[rev-vdW-DF2] tetragonal AgCu (P4/nmm): theoretical band gap = 0.0 eV
[HSE06] tetragonal Ni2RuFeY4 (I4/mmm): theoretical band gap = 0.0 eV
[HSE12+SOC] Zr2S (P-3m1): theoretical band gap = 0.0 eV
[r2SCAN] orthorhombic AlInAsP (P2221): theoretical band gap = 1.6 eV
[LDA] monoclinic Ga3InTeSe3 (Cm): theoretical band gap = 0.3 eV
[DD-RSH-CAM] rhombohedral GaAlBaB2O7 (R3), [11-20] axis strained uniaxially by -1.2%: theoretical band gap = 8.9 eV
[HSE06] cubic AlCo2Mn (Fm-3m), (001) plane strained biaxially by +1.6%: theoretical band gap = 0.0 eV
[PBE0-1/3] tetragonal B2PAs (I-42d): theoretical band gap = 3.0 eV